Calculated properties

When amorphous Ti37Zr33Ta17Si13 is calculated with r2SCAN (remark: a learned potential made the glass), the mass per unit volume is 7.208 g/cc, the average coordination number is 12.0, the mean bond length is 2.993 Å and the formation energy per atom (E$_{form}$) is -0.105 eV/atom. When non-crystalline In$_{21}$Sn$_{15.8}$O$_{63.2}$ is calculated with r2SCAN+rVV10 (remark: a learned potential made the glass), the mass per unit volume is 6.740 g/cc, the modulus of elasticity is 115 GPa, the mean cation coordination number is 5.81, the mean bond length is 2.121 Å and the formation energy per atom (E$_{form}$) is -1.77 eV/atom. We ran r2SCAN+rVV10 on non-crystalline arsenic-tellurium-selenium-sulfur (47 at.% As, 17 at.% Te, 31 at.% Se and 5 at.% S) (remark: a learned potential made the glass) and found that its mass per unit volume is 4.638 g/cc, its modulus of elasticity is 16.5 GPa, its average coordination number is 2.48, its mean bond length is 2.489 Å and its formation energy per atom (E$_{form}$) is 0.0231 eV/atom. When amorphous Zn57Sn43 oxide is calculated with r2SCAN+rVV10 (remark: a learned potential made the glass), the mass per unit volume is 6.214 g/cc, the modulus of elasticity is 115 GPa, the mean cation coordination number is 5.01, the mean bond length is 2.034 Å and the formation energy per atom (E$_{form}$) is -1.68 eV/atom.